{"formula": "Al3GaSbAs3", "sg": "No. 156", "case": "+1.2% isotropic strain within the (0001) plane", "xc": "SCAN0", "calculated smallest direct gap [eV]": 1.386}
{"formula": "C8H26In2N4", "sg": "No. 2", "xc": "HSE06+D3", "volume [Å³ per atom]": 9.0}
{"formula": "SeO2Cl2", "sg": "No. 43", "xc": "HSE06+D3(BJ)", "volume [Å³ per atom]": 22.9}
{"formula": "Ir8Fe", "sg": "No. 139", "case": "+3% biaxial strain in (001), no Poisson relaxation", "xc": "GGA-PBEsol", "density of states within about 0.2 eV of the Fermi level [states/eV per atom]": 1.021, "spin polarisation near the Fermi level [%]": 12.68, "largest spin moment on one atom [μB]": 2.479, "energy relative to the unstrained cell [meV/atom]": 57.53, "mean in-plane stress, positive in tension [GPa]": 20.56}